Calculated properties

crystal	system	functional	remark	result
gas-phase reaction Mo(acac)3 → Mo(acac)2 + acac	acac: acetylacetonate	r²SCAN-D4//PBE0-D3(BJ)	not checked against measurements	enthalpy of reaction at 298 K 404.0 kJ/mol
the gas-phase reaction Rh(EtCp)(chd) → Rh(cyclo[CH2CHCHCHCHCH])(EtCp) + H	chd: 1,3-cyclohexadiene	r²SCAN-D4//PBE0-D3(BJ)	not checked against measurements	enthalpy of reaction at 298 K 328.1 kJ/mol
abstraction ScBr3(g) + SiH3(g) → ScBr2(g) + SiH3Br(g)	-	r²SCAN-D4//ωB97X-D3(BJ)	the same calculation in ωB97M-V missed its lab check on transition metals' reaction enthalpies	ΔH_rxn at 298 K 74.9 kJ/mol
the gas-phase silylation SiH2I2 + SiH4 → SiH3SiHI2 + H2	-	PW6B95-D3(BJ)//ωB97X-D3(BJ)	not checked against measurements	ΔH_rxn at 298 K 0.6 kJ/mol
gas-phase addition pathway from MoO2Cl2 + CH4 to Mo(CH3O)(OH)Cl2	-	r²SCAN-D4//ωB97X-D3(BJ)	not checked against measurements	ΔH_rxn at 298 K 151.4 kJ/mol
reaction of WOCl4 with SiH2Cl2 to form WO(SiHCl2)Cl3 and HCl in the gas phase	-	ωB97M-V//ωB97X-D3(BJ)	not checked against measurements	ΔH_rxn at 298 K 57.3 kJ/mol; ΔG_r at 1 bar and 100 °C 61.1 kJ/mol; ΔG_r at 1 bar and 200 °C 62.7 kJ/mol; ΔG_r at 1 bar and 300 °C 64.3 kJ/mol; ΔG_r at 1 bar and 400 °C 65.9 kJ/mol
gas-phase reaction cyclo[C(CH2CH3)(SiH3)CHCHCHCH] → cyclo[C(CHCH3)CHCHCHCH] + SiH4	-	ωB97M-V//PBE0-D3(BJ)	not checked against measurements	enthalpy of reaction at 298 K 103.4 kJ/mol
gas-phase reaction between SiF4 and atomic H yielding SiF3 and HF by abstraction	-	ωB97M-V//ωB97X-D3(BJ)	-	ΔH_rxn at 298 K 123.1 kJ/mol; ΔG_r at 1 bar and 100 °C 101.4 kJ/mol; ΔG_r at 1 bar and 200 °C 95.8 kJ/mol; ΔG_r at 1 bar and 300 °C 90.4 kJ/mol; ΔG_r at 1 bar and 400 °C 85.2 kJ/mol
gas-phase addition pathway from MoO2F2 + CH4 to Mo(CH3O)(OH)F2	-	PW6B95-D3(BJ)//ωB97X-D3(BJ)	not checked against measurements	ΔH_rxn at 298 K 142.2 kJ/mol
gas-phase reaction Co(acac)(CO)2 + NH3 → Co(NH2)(CO)2 + Hacac	acac: acetylacetonato	ωB97M-V//PBE0-D3(BJ)	not checked against measurements; a ground state's spin is unsure	enthalpy of reaction at 298 K 138.1 kJ/mol; reaction Gibbs energy, Δ_rG, at T = 298 K and p = 1 bar 123 kJ/mol; reaction Gibbs energy, Δ_rG, at T = 500 K and p = 1 bar 111 kJ/mol; reaction Gibbs energy, Δ_rG, at T = 700 K and p = 1 bar 99 kJ/mol
exchange reaction ZrCl4(g) + Al(C2H5)3(g) → Zr(C2H5)Cl3(g) + Al(C2H5)2Cl(g)	-	PW6B95-D3(BJ)//ωB97X-D3(BJ)	not checked against measurements	ΔH_rxn at 298 K 4.8 kJ/mol
gas-phase ligand exchange Si(CH3)3(N(CH3)2) + Zn(C2H5)2 → Si(CH2CH3)(CH3)3 + Zn(N(CH3)2)(C2H5)	-	PW6B95-D3(BJ)//ωB97X-D3(BJ)	not checked against measurements	ΔH_rxn at 298 K 18.5 kJ/mol
the gas-phase reaction CF3CHCHC(CF3)O → CF2CHCHC(CF3)O + F	-	r²SCAN+rVV10//PBE0-D3(BJ)	not checked against measurements	enthalpy of reaction at 298 K 413.4 kJ/mol
gas-phase reaction Sc(Me-amd)3 → Sc(CH3NC(CH3)NCH2)(Me-amd)2 + H	Me-amd: N,N'-dimethylacetamidinate	ωB97M(2)//PBE0-D3(BJ)	not checked against measurements	enthalpy of reaction at 298 K 360.8 kJ/mol
gas-phase reaction HfI4 + SiH(OSiH3)3 → HfHI3 + SiI(OSiH3)3	second reactant: a molecular model of a hydride; surface modeled: silica	PW6B95-D3(BJ)//ωB97X-D3(BJ)	not checked against measurements	ΔH_rxn at 298 K 111.5 kJ/mol
the gas-phase protolysis BF3 + HCl → BClF2 + HF	-	ωB97M-V//ωB97X-D3(BJ)	-	ΔH_rxn at 298 K 65.6 kJ/mol; ΔG_r at 1 bar and 100 °C 62.6 kJ/mol; ΔG_r at 1 bar and 200 °C 61.7 kJ/mol; ΔG_r at 1 bar and 300 °C 60.7 kJ/mol; ΔG_r at 1 bar and 400 °C 59.7 kJ/mol
gas-phase reaction WCl6 + HF → WFCl5 + HCl	-	PBE0-D3(BJ)	-	enthalpy of reaction at 298 K -18.0 kJ/mol; entropy of reaction, ΔS_rxn (T = 298 K, P = 1 bar) 18 J/(mol K)
gas-phase reaction HfI4 + Si(NH2)(OSiH3)3 → Hf(NHSi(OSiH3)3)I3 + HI	second reactant: a molecular model of an amino group on oxide; surface modeled: silicon oxynitride	PW6B95-D3(BJ)//ωB97X-D3(BJ)	not checked against measurements; the pair has a much lower bound form, so the molecule may stay on the site instead; the new group bends back onto the metal, which a surface may not allow	ΔH_rxn at 298 K 2.4 kJ/mol
exchange reaction ZrCl4(g) + AlH3(g) → ZrHCl3(g) + AlH2Cl(g)	-	PW6B95-D3(BJ)//ωB97X-D3(BJ)	not checked against measurements	ΔH_rxn at 298 K 37.6 kJ/mol
gas-phase reaction [CH3][N]1[SiH]2[N]([CH3])[C]12[CH3] → [CH3][N]1[SiH]2[N][C]12[CH3] + CH3	-	rev-vdW-DF2//PBE0-D3(BJ)	-	enthalpy of reaction at 298 K 279.3 kJ/mol
gas-phase reaction SiMe2Cl2 + HF → SiMe2FCl + HCl	-	r²SCAN-D4//PBE0-D3(BJ)	-	enthalpy of reaction at 298 K -47.9 kJ/mol
gas-phase reaction Al(CH3)3 + cyclo[NHSiH2NHSiH2] → Al(NHSiH2NHSiH2CH3)(CH3)2	second reactant: a molecular model of a silazane ring of two Si; surface modeled: silicon nitride	PW6B95-D3(BJ)//ωB97X-D3(BJ)	not checked against measurements; the new group bends back onto the metal, which a surface may not allow; a structure keeps a stray imaginary mode	ΔH_rxn at 298 K -161.6 kJ/mol
gas-phase reaction Ru(C2H5)Cp(CO) + Si(NH2)4 → RuH(NHSi(NH2)3)(C2H5)Cp(CO)	second reactant: a molecular model of an amino group; surface modeled: silicon nitride	r²SCAN-D4//ωB97X-D3(BJ)	not checked against measurements; a species has a lower, rearranged form	ΔH_rxn at 298 K 51.2 kJ/mol
exchange reaction Pt(CH2CHCH2)2(g) + Al(CH3)3(g) → Pt(CH2CHCH2)(CH3)(g) + Al(CH2CHCH2)(CH3)2(g)	-	ωB97M-V//ωB97X-D3(BJ)	not checked against measurements	ΔH_rxn at 298 K 118.4 kJ/mol; ΔG_r at 1 bar and 100 °C 104.9 kJ/mol; ΔG_r at 1 bar and 200 °C 100.9 kJ/mol; ΔG_r at 1 bar and 300 °C 96.8 kJ/mol; ΔG_r at 1 bar and 400 °C 92.6 kJ/mol
gas-phase reaction NbCl5 + SiH4 → NbHCl4 + SiH3Cl	-	ωB97M(2)//PBE0-D3(BJ)	not checked against measurements	enthalpy of reaction at 298 K 23.5 kJ/mol
gas-phase reaction AlH3(N(CH3)3) → AlH3 + N(CH3)3	-	PBE0-D3(BJ)	the same calculation in ωB97M-V missed its lab check	enthalpy of reaction at 298 K 136.3 kJ/mol; ΔS_reaction (T = 298 K, P = 1 bar) 151 J/(mol K)
the gas-phase reaction ZnCl2 + NH3 → ZnCl(NH2) + HCl	-	PBE0-D3(BJ)	not checked against measurements	enthalpy of reaction at 298 K 104.2 kJ/mol; entropy of reaction, ΔS_rxn (T = 298 K, P = 1 bar) 15 J/(mol K)
gas-phase reaction MoOF4 + Si(OH)3(Si(OH)3) → MoO(Si(OH)3)F3 + SiF(OH)3	second reactant: a molecular model of an oxygen vacancy, which is an Si-Si bond; surface modeled: silica	PW6B95-D3(BJ)//ωB97X-D3(BJ)	not checked against measurements	ΔH_rxn at 298 K -90.9 kJ/mol
gas-phase addition pathway from MoO2Br2 + H2 to Mo(OH)2Br2	-	ωB97M-V//ωB97X-D3(BJ)	not checked against measurements	ΔH_rxn at 298 K -16.2 kJ/mol; ΔG_r at 1 bar and 100 °C 17.2 kJ/mol; ΔG_r at 1 bar and 200 °C 26.6 kJ/mol; ΔG_r at 1 bar and 300 °C 36.0 kJ/mol; ΔG_r at 1 bar and 400 °C 45.5 kJ/mol
gas-phase reaction AsH2(vinyl) → AsH3 + C2H2	-	ωB97M(2)//PBE0-D3(BJ)	not checked against measurements	enthalpy of reaction at 298 K 142.4 kJ/mol
gas-phase reaction Mo(thd)3 + NH3 → Mo(NH2)(thd)2 + Hthd	thd: 2,2,6,6-tetramethyl-3,5-heptanedionato	r²SCAN-D4//PBE0-D3(BJ)	not checked against measurements	enthalpy of reaction at 298 K 170.7 kJ/mol
TiF4 + HCOOH → Ti(HCOO)F3 + HF (gas-phase protonolysis)	-	PW6B95-D3(BJ)//ωB97X-D3(BJ)	the same calculation in ωB97M-V missed its lab check on transition metals' reaction enthalpies	ΔH_rxn at 298 K 38.3 kJ/mol